Computed values

formula & symmetry & functional & G [GPa] & Young's modulus of elasticity [GPa] \\
\hline
CaOs6Pt2Sb24Sr & No. 148 & r2SCAN meta-GGA & 67 & 166 \\
GaLiPd2 & No. 194 & r2SCAN meta-GGA & 26 & 70 \\